α-cristobalite SiO2(101) with 4.9 single silanols per nm², band of the symmetric C-H stretch of CH3 bonded to N (2 modes per cell) at the reacting site after the step O-Hf(C5H5)(NMe2)2* → O-HfH(C5H5)(NMe2)* + MeN=CH2 (earlier: HfCp(NMe2)3 binds at O-H and loses NMe2 as HNMe2), 1.6 nm² cell; rev-vdW-DF2 (remark: not checked against measurements; the product may have lower forms); infrared intensity (per cell, field normal to the surface): 34 km/mol
bare Si(001)-2×1, band of the rock of AsH2 bonded to Si (one mode per cell) at the reacting site after the step AsH3(g) → AsH2* + H* (at the two atoms of one dimer (bare Si and bare Si)), 2.4 nm² supercell; PBEsol (remark: not checked against measurements; the product may have lower forms); infrared intensity (per cell, field normal to the surface): 2.4 km/mol